When the neutral Sn vacancy (VSn) in Pb<sub>2</sub>SnSe<sub>3</sub> (space group No. 164) (calculated in a cell of 24 atoms) is calculated with DFT (PBEsol), the mean outward displacement of first-shell atoms from the defect site is -0.005 angstrom and the maximum host-atom displacement is 0.112 angstrom.
When a neutral K vacancy (next to 6 Cl) in K4ICl3 (space group Pm-3m) (32-atom cell) is calculated with r2SCAN meta-GGA, the mean outward displacement of first-shell atoms from the defect site is 0.201 angstrom and the maximum host-atom displacement is 0.201 angstrom.
We ran rev-vdW-DF2 on a neutral Se-on-S antisite (next to 2 Pd and 1 S) in PtPdSe2S2 (space group P-1) (24-atom cell) and found that its mean outward displacement of first-shell atoms from the defect site is 0.052 angstrom and its maximum host-atom displacement is 0.091 angstrom.
We ran r2SCAN meta-GGA on the neutral Ba vacancy (VBa) (site 1 of 2) in Ba<sub>2</sub>SrTi<sub>3</sub>O<sub>9</sub> (space group No. 6) (calculated in a cell of 30 atoms) and found that its mean outward displacement of first-shell atoms from the defect site is 0.024 angstrom and its maximum host-atom displacement is 0.120 angstrom.
We ran DFT (PBEsol) on the neutral N vacancy (VN) (6-fold site) in Ti<sub>2</sub>SnN<sub>3</sub>Br (space group No. 123) (calculated in a cell of 28 atoms) and found that its mean outward displacement of first-shell atoms from the defect site is -0.042 angstrom and its maximum host-atom displacement is 0.099 angstrom.
When the neutral Nb vacancy (VNb) in L12 NbZn<sub>3</sub> (calculated in a cell of 32 atoms) is calculated with DFT (PBEsol), the mean outward displacement of first-shell atoms from the defect site is -0.072 angstrom and the maximum host-atom displacement is 0.072 angstrom.
When a neutral Ni-on-As antisite (NiAs) in niccolite (nickel arsenide) (calculated in a cell of 32 atoms) is calculated with DFT (PBEsol), the mean outward displacement of first-shell atoms from the defect site is 0.033 angstrom and the maximum host-atom displacement is 0.088 angstrom.
When the neutral Pt vacancy (VPt) in PtSeTe (space group No. 156) (calculated in a cell of 27 atoms) is calculated with DFT (PBEsol), the mean outward displacement of first-shell atoms from the defect site is 0.027 angstrom and the maximum host-atom displacement is 0.111 angstrom.
We ran r²SCAN+rVV10 on a neutral Bi-on-Te antisite (BiTe) (site 2 of 7) in GeBi<sub>3</sub>SbTe<sub>7</sub> (space group No. 156) (calculated in a cell of 36 atoms) and found that its mean outward displacement of first-shell atoms from the defect site is -0.029 angstrom and its maximum host-atom displacement is 0.061 angstrom.
When the neutral Sn vacancy (VSn) (site 3 of 3) in MgSn<sub>3</sub>Zn<sub>2</sub>O<sub>6</sub> (space group No. 6) (calculated in a cell of 24 atoms) is calculated with PBE+D3(BJ), the mean outward displacement of first-shell atoms from the defect site is 0.290 angstrom and the maximum host-atom displacement is 0.894 angstrom.
We ran DFT (PBE) on the neutral N vacancy (VN) (next to 3 Si) in ordered Ge<sub>0.5</sub>Si<sub>2.5</sub>N<sub>4</sub> (space group No. 82) (calculated in a cell of 28 atoms) and found that its mean outward displacement of first-shell atoms from the defect site is -0.047 angstrom and its maximum host-atom displacement is 0.174 angstrom.
When the neutral Ge vacancy (VGe) in GeSb<sub>2</sub>STe<sub>3</sub> (space group No. 160) (calculated in a cell of 28 atoms) is calculated with rev-vdW-DF2, the mean outward displacement of first-shell atoms from the defect site is -0.149 angstrom and the maximum host-atom displacement is 0.197 angstrom.
When a neutral Al-on-As antisite (site 3 of 6) in InGa4AlAs6 (space group P3m1) (36-atom cell) is calculated with DFT (PBEsol), the mean outward displacement of first-shell atoms from the defect site is 0.018 angstrom and the maximum host-atom displacement is 0.268 angstrom.
When the neutral Bi vacancy (VBi) in Bi<sub>2</sub>Te<sub>2</sub>Se (space group No. 166) (calculated in a cell of 35 atoms) is calculated with PBE+D3(BJ), the mean outward displacement of first-shell atoms from the defect site is 0.012 angstrom and the maximum host-atom displacement is 0.120 angstrom.
We ran PBE+D3(BJ) on a neutral Nb-on-Se antisite in NbWS3Se (space group P3m1) (under +2% of biaxial strain in the (0001) plane, 24-atom cell) and found that its mean outward displacement of first-shell atoms from the defect site is -0.053 angstrom and its maximum host-atom displacement is 0.164 angstrom.
We ran DFT-LDA on the neutral Sr vacancy (VSr) in Sr<sub>2</sub>FeCoO<sub>6</sub> (space group No. 225) (calculated in a cell of 40 atoms) and found that its mean outward displacement of first-shell atoms from the defect site is 0.045 angstrom and its maximum host-atom displacement is 0.076 angstrom.